With DD-RSH-CAM, we obtain for the As interstitial (Asᵢ) in wurtzite gallium nitride (remark: a lower state may be missing; a further charge may be stable; this method missed its lab check) a maximum stable charge state, q_max of 3 e and a lowest stable defect charge state of -1 e. Calculations on an unsupported (112̄0) slab of corundum-type α-Al₂O₃ (space group R3̄c) containing 6 cation layers (4.8 × 4.8 × 13.0 Å cell setting, +2% equibiaxial strain, adsorbate-free) with r²SCAN+rVV10 (remark: not checked against measurements) yield a ⟨q_Bader⟩ of cations in cation layer 1 (surface layer = 1, average of both faces) of 2.50 e, a ⟨q_Bader⟩ of cations in cation layer 2 (surface layer = 1, average of both faces) of 2.52 e and a ⟨q_Bader⟩ of cations in cation layer 3 (surface layer = 1, average of both faces) of 2.52 e. Calculations on an O atom (bonded to 3 In; 3.35 Å from the defect) at an O vacancy holding one H (charge -1; as H on metal; the missing O was bonded to 3 In and 1 Ga; nearest metals In at 1.6 Å, In at 1.7 Å, In at 2.5 Å, In at 3.3 Å and In at 3.4 Å) in amorphous In-Ga-Zn-O (In:Ga:Zn = 4:1:1) with HSE06 on r²SCAN geometries (remark: such values missed their lab check; a learned potential made the glass; it may ionize in a larger cell; metals trap two of the electrons, and in HSE06 such forms are almost never as stable as charge +1) yield a ¹⁷O quadrupole coupling constant (C_Q) of 5.56 MHz. Calculations on a Cl atom (bonded to 3 Cu of the surface; one of 2 alike) of reacted GeCl2 (split into Ge (on Cu) and 2 × Cl (on Cu)) on bare (111)-oriented copper surface (surface coverage 1.14 nm⁻²) with r²SCAN+rVV10 (remark: other products may be lower) yield a shortest Cl–Cu_surf bond distance of 2.36 angstrom, a d_max(Cl–Cu) to the surface of 2.37 angstrom and a vertical distance above the highest heavy atom of the adsorbate-free surface of 1.9 angstrom. With ωB97M-V//ωB97X-D3(BJ), we obtain for the electron-attachment-induced cleavage of vapor-phase BH₂F into neutral BH₂ and the atomic fluorine anion (remark: not checked against measurements) an Eth (thermochemical, 0 K) of 3.98 eV. Calculations on the aqueous conversion of [Hf(HPO4)(H2O)6]²⁺ (dodecahedral, singlet, ligand bound by 2 phosphoryl O, protonated at phosphoryl O) to [Hf(H2PO4)(OH)(H2O)5]²⁺ (pentagonal bipyramidal, singlet, ligand bound by 1 phosphoryl O, protonated at phosphoryl O ×2) (balanced by liquid water; ligand, in any protonation state: phosphate) with ωB97M-V/SMD//B3LYP-D4 with 12 explicit outer waters and a learned potential's vibrations (remark: not checked against measurements; unsure by about 10 kJ/mol) yield a standard Gibbs free energy change at 25 °C of 4.0 kJ mol⁻¹. Calculations on an O atom (bonded to 4 In; 2.94 Å from the defect) at interstitial H (charge -1; as a hydroxyl; nearest metals In at 2.7 Å, In at 2.7 Å, In at 2.7 Å, In at 2.8 Å and In at 2.9 Å) in In-Ga-O in the amorphous phase (In:Ga at. ratio 3:1) with r2SCAN meta-GGA (remark: such values missed their lab check; a learned potential made the glass; it may ionize in a larger cell; metals trap two of the electrons, and in HSE06 such forms are almost never as stable as charge +1) yield a ¹⁷O quadrupole coupling constant (C_Q) of 3.01 MHz and an electric-field-gradient (EFG) asymmetry η of 0.33. With r²SCAN-D4/SMD//B3LYP-D4, we obtain for Ge–H bond oxidation in GeH(GeH₃)(OH)-H (Ge cluster model) by aqueous HO₂⁻ (3 additional explicit water molecules, 1 M etchant, stepwise oxidation) (remark: this method missed its lab check) a relative Gibbs energy of the pre-reactive complex (25 °C, separated reactants as zero) of 9.1 kJ mol⁻¹, a ΔG(separated reactants → intermediate adduct) at 25 °C of 11.9 kJ mol⁻¹, a Gibbs free energy of TS2 (H–O bond formation, Ge–H and O–O bond cleavage) relative to the separated reactants at 25 °C of 67.9 kJ mol⁻¹ and a G(product complex) − G(separated reactants) at 25 °C of -361.8 kJ mol⁻¹.